Calculated properties

formula, system, theory, remark, result
a bilayer of GaSe-type GaInSe2 (Se-Ga-In-Se from the bottom) on ZrSe2 in AbC CaaC stacking, "sites lettered from the bottom, anions in capitals, strained to a common lattice", optB86b-vdW, not checked against measurements; sensitive to the choice of valence shells, energy relative to AbC AbbA stacking 88.29 meV per unit cell; interlayer spacing between the facing atomic planes 3.693 Å
AbC–BccB-stacked parallel van der Waals heterobilayer of GaSe-type AlSe on PtSe₂, "sites lettered from the bottom, anions in capitals, strained to a common lattice", optB86b-vdW, not checked against measurements; sensitive to the choice of valence shells, energy relative to AbC AbbA stacking 4.42 meV per unit cell; interlayer spacing between the facing atomic planes 3.182 Å
bilayer of GaSe-type Ga2SeTe (Se-Ga-Ga-Te from the bottom) on ZrSe2 midway between AbC AbbA and AbC BccB stacking, "sites lettered from the bottom, anions in capitals, strained to a common lattice", optB86b-vdW, "not checked against measurements; rough, as the gap is nearly or fully closed; sensitive to the choice of valence shells", energy relative to AbC AbbA stacking 28.45 meV per unit cell; interlayer spacing between the facing atomic planes 3.220 Å
bilayer of GaSe-type Ga2SSe (Se-Ga-Ga-S from the bottom) on PtSe2 in AbC BccB stacking, "sites lettered from the bottom, anions in capitals, strained to a common lattice", HSE06-D3(BJ) on r²SCAN+rVV10 geometries, "not checked against measurements; sensitive to the layer spacing, which this method didn't relax", energy relative to AbC AbbA stacking 5.27 meV per unit cell